With PET-OMAD-S (machine-learned potential), we obtain for ZrSi3Ge4 (R3m) (remark: without LO-TO splitting) an ω_max(Γ) of 384 cm⁻¹.
With HSE06 hybrid DFT, we obtain for TiCu5 (Cmmm) (remark: without LO-TO splitting) an ω_max(Γ) of 244 cm⁻¹.
Calculations on Ga3AlP3Sb (Amm2, orthorhombic) with r2SCAN meta-GGA (remark: without LO-TO splitting) yield an ω_max(Γ) of 447 cm⁻¹.
With DFT-LDA, we obtain for Rh2InSn (P4/mmm, tetragonal) (remark: without LO-TO splitting) an ω_max(Γ) of 203 cm⁻¹.